La₂Mg₄RuPt (Amm2) | r²SCAN | Re ε_r at 633 nm wavelength: -2.5 | imaginary permittivity ε″ at 633 nm: 17